In0.5Ga0.5As/In0.4375Al0.5625As on In0.5Ga0.5As(001) | HSE06+SOC | conduction band offset E_c(In₀.₄₃₇₅Al₀.₅₆₂₅As) − E_c(In₀.₅Ga₀.₅As) 0.578 eV | valence band offset E_v(In₀.₅Ga₀.₅As) − E_v(In₀.₄₃₇₅Al₀.₅₆₂₅As) 0.297 eV | calculated band gap of In₀.₅Ga₀.₅As 0.681 eV | calculated band gap of In₀.₄₃₇₅Al₀.₅₆₂₅As 1.56 eV
β-AlGa₀.₅In₀.₅O₃/β-Ga₂O₃ heterojunction, pseudomorphic on β-Ga₂O₃(2̄01) | a dielectric-dependent hybrid+SOC | conduction band offset E_c(β-Ga2O3) − E_c(β-AlGa0.5In0.5O3) -0.294 eV | calculated band gap of β-AlGa0.5In0.5O3 5.13 eV | calculated band gap of β-Ga₂O₃ 5.05 eV
GaSb₀.₅As₀.₅/Al₀.₄₃₇₅Ga₀.₅₆₂₅As₀.₂₅Sb₀.₇₅ heterojunction, pseudomorphic on AlAs₀.₂₅Sb₀.₇₅(001) | HSE06+SOC | conduction band offset E_c(Al0.4375Ga0.5625As0.25Sb0.75) − E_c(GaSb0.5As0.5) 0.603 eV | valence band offset E_v(GaSb0.5As0.5) − E_v(Al0.4375Ga0.5625As0.25Sb0.75) 0.123 eV | calculated band gap of GaSb0.5As0.5 0.409 eV | calculated band gap of Al₀.₄₃₇₅Ga₀.₅₆₂₅As₀.₂₅Sb₀.₇₅ 1.14 eV
β-Al0.75Ga1.25O3/β-Al1.5Ga0.5O3 on β-Al0.75Ga1.25O3(010) | a dielectric-dependent hybrid+SOC | conduction band offset E_c(β-Al₁.₅Ga₀.₅O₃) − E_c(β-Al₀.₇₅Ga₁.₂₅O₃) 0.731 eV | calculated band gap of β-Al₀.₇₅Ga₁.₂₅O₃ 5.97 eV | calculated band gap of β-Al₁.₅Ga₀.₅O₃ 6.86 eV
Hg₀.₂₅Zn₀.₇₅S₀.₃₇₅Se₀.₆₂₅/Hg₀.₃₁₂₅Zn₀.₄₃₇₅Cd₀.₂₅S₀.₉₃₇₅Se₀.₀₆₂₅ heterojunction, pseudomorphic on Zn₀.₁₂₅Mg₀.₈₇₅S(001) | HSE06+SOC | conduction band offset E_c(Hg₀.₃₁₂₅Zn₀.₄₃₇₅Cd₀.₂₅S₀.₉₃₇₅Se₀.₀₆₂₅) − E_c(Hg₀.₂₅Zn₀.₇₅S₀.₃₇₅Se₀.₆₂₅) -0.317 eV | valence band offset E_v(Hg₀.₂₅Zn₀.₇₅S₀.₃₇₅Se₀.₆₂₅) − E_v(Hg₀.₃₁₂₅Zn₀.₄₃₇₅Cd₀.₂₅S₀.₉₃₇₅Se₀.₀₆₂₅) 0.378 eV | calculated band gap of Hg₀.₂₅Zn₀.₇₅S₀.₃₇₅Se₀.₆₂₅ 1.72 eV | calculated band gap of Hg₀.₃₁₂₅Zn₀.₄₃₇₅Cd₀.₂₅S₀.₉₃₇₅Se₀.₀₆₂₅ 1.78 eV
InSb0.625As0.375/In0.375Al0.5625Ga0.0625As0.25Sb0.75 heterojunction, pseudomorphic on InSb0.625As0.375(001) | HSE06+SOC (remark: a layer has next to no gap) | conduction band offset E_c(In0.375Al0.5625Ga0.0625As0.25Sb0.75) − E_c(InSb0.625As0.375) 0.694 eV | valence band offset E_v(InSb0.625As0.375) − E_v(In0.375Al0.5625Ga0.0625As0.25Sb0.75) 0.0592 eV | calculated band gap of InSb0.625As0.375 -0.0267 eV | calculated band gap of In₀.₃₇₅Al₀.₅₆₂₅Ga₀.₀₆₂₅As₀.₂₅Sb₀.₇₅ 0.726 eV
SrSnO₃/Sr₀.₅Ba₀.₅ZrO₃ heterojunction, pseudomorphic on SrSnO₃(001) | a dielectric-dependent hybrid+SOC (remark: this method failed a lab check: barrier for electrons) | conduction band offset E_c(Sr0.5Ba0.5ZrO3) − E_c(SrSnO3) 1.52 eV
In₀.₈₇₅Al₀.₀₆₂₅Ga₀.₀₆₂₅As/GaSb heterojunction, pseudomorphic on GaSb(001) | HSE06+SOC | conduction band offset E_c(GaSb) − E_c(In₀.₈₇₅Al₀.₀₆₂₅Ga₀.₀₆₂₅As) 0.810 eV | valence band offset E_v(In₀.₈₇₅Al₀.₀₆₂₅Ga₀.₀₆₂₅As) − E_v(GaSb) -0.553 eV | calculated band gap of In₀.₈₇₅Al₀.₀₆₂₅Ga₀.₀₆₂₅As 0.332 eV | calculated band gap of GaSb 0.589 eV
In0.125Ga0.875As0.0625P0.9375/AlP0.875As0.125 heterojunction, pseudomorphic on AlP0.875As0.125(001) | HSE06+SOC | conduction band offset E_c(AlP0.875As0.125) − E_c(In0.125Ga0.875As0.0625P0.9375) -0.579 eV | valence band offset E_v(In0.125Ga0.875As0.0625P0.9375) − E_v(AlP0.875As0.125) 0.591 eV | calculated band gap of In₀.₁₂₅Ga₀.₈₇₅As₀.₀₆₂₅P₀.₉₃₇₅ 2.16 eV | calculated band gap of AlP0.875As0.125 2.17 eV
BaTiO₃/KTaO₃ heterojunction, pseudomorphic on LaScO₃(001) | a dielectric-dependent hybrid+SOC (remark: this method failed a lab check: barrier for electrons) | conduction band offset E_c(KTaO₃) − E_c(BaTiO₃) 0.259 eV
In₀.₁₈₇₅Al₀.₀₆₂₅Ga₀.₇₅As/Ga₀.₈₇₅Al₀.₁₂₅As heterojunction, pseudomorphic on GaAs(001) | HSE06+SOC | conduction band offset E_c(Ga0.875Al0.125As) − E_c(In0.1875Al0.0625Ga0.75As) 0.202 eV | valence band offset E_v(In0.1875Al0.0625Ga0.75As) − E_v(Ga0.875Al0.125As) 0.115 eV | calculated band gap of In₀.₁₈₇₅Al₀.₀₆₂₅Ga₀.₇₅As 1.12 eV | calculated band gap of Ga0.875Al0.125As 1.44 eV
AgNbO₃/KSb₀.₇₅Nb₀.₂₅O₃ heterojunction, pseudomorphic on BiAl₀.₇₅Lu₀.₂₅O₃(001) | a dielectric-dependent hybrid+SOC (remark: this method failed a lab check: barrier for electrons) | conduction band offset E_c(KSb0.75Nb0.25O3) − E_c(AgNbO3) 0.205 eV
Al0.5Ga0.5As/Al0.9375Ga0.0625As on Al0.5Ga0.5As(001) | HSE06+SOC | conduction band offset E_c(Al₀.₉₃₇₅Ga₀.₀₆₂₅As) − E_c(Al₀.₅Ga₀.₅As) -0.231 eV | valence band offset E_v(Al₀.₅Ga₀.₅As) − E_v(Al₀.₉₃₇₅Ga₀.₀₆₂₅As) 0.255 eV | calculated band gap of Al₀.₅Ga₀.₅As 1.96 eV | calculated band gap of Al₀.₉₃₇₅Ga₀.₀₆₂₅As 1.98 eV
InP/CdSe₀.₆₂₅S₀.₃₇₅ heterojunction, pseudomorphic on InP(110) | HSE06+SOC (remark: this method failed a lab check: barrier for electrons) | conduction band offset E_c(CdSe0.625S0.375) − E_c(InP) -0.261 eV
Al₀.₀₆₂₅In₀.₉₃₇₅As/InP heterojunction, pseudomorphic on InP(001) | HSE06+SOC | conduction band offset E_c(InP) − E_c(Al0.0625In0.9375As) 0.383 eV | valence band offset E_v(Al0.0625In0.9375As) − E_v(InP) 0.537 eV | calculated band gap of Al0.0625In0.9375As 0.465 eV | calculated band gap of InP 1.38 eV
Bi₀.₅La₀.₅ScO₃/Ba₀.₅Sr₀.₅Hf₀.₂₅Sn₀.₇₅O₃ heterojunction, pseudomorphic on Ba₀.₅Sr₀.₅Hf₀.₂₅Sn₀.₇₅O₃(001) | a dielectric-dependent hybrid+SOC (remark: this method failed a lab check: barrier for electrons) | conduction band offset E_c(Ba0.5Sr0.5Hf0.25Sn0.75O3) − E_c(Bi0.5La0.5ScO3) -0.357 eV